formula; symmetry; system; functional; remark; result; experiment
tetragonal Ta3W; #123; -; r²SCAN; -; mean atomic volume 17 A^3/atom; -
hexagonal PdSn(11-20) slab; #194; thickness t = 4.1 Å; HSE; doubtful: it includes the strain energy of another functional's geometry; surface energy per unit area 1.0 J m-2; -
Pd5Au4Bi; P4/mmm; (110) surface, 7.1 Å film; r²SCAN; doubtful: the cells may differ in a second way, such as a distortion that only some of them made, so their differences needn't come from the stated change; "mean nearest-neighbor separation 2.769 angstrom; geometric slab thickness excluding atomic radii 5.201 angstrom; shortest interatomic distance 2.728 angstrom"; -
orthorhombic NaCaVO4; #63; Ti_V, 1-in-4 replacement; HSE; doubtful: the run may have ended in a false, metastable or unconverged electronic or spin state; "computed widest gap in the density of states around E_F 4.053 eV; computed highest occupied to lowest unoccupied eigenvalue gap 0.000 eV; largest on-site spin moment 0.354 μB"; -
21R-carborundum; -; -; evGW@r²SCAN; -; "computed widest gap in the density of states around E_F 2.840 eV; computed highest occupied to lowest unoccupied eigenvalue gap 2.840 eV"; band gap = 2.86 eV (21R, 4.2 K, indirect, exciton gap (exciton binding energy not added))
tetragonal Ti3Ge; #139; Ga_Ge, 1-in-9 replacement; r²SCAN; -; N(E) within ~0.4 eV of E_F 0.981 states/eV per atom; -
cubic Laves phase PuPt2; -; neutral V_Pu, 24-atom cell, Pt-rich growth conditions; HSE; doubtful: it includes the strain energy of another functional's geometry; defect formation energy -2.8 eV; -
orthorhombic ordered Mg0.75Hg0.25S; #31; Ag_Mg (site 2 of 2), 1-in-12 replacement; GGA-PBEsol; -; substitution energy 3.8 eV; -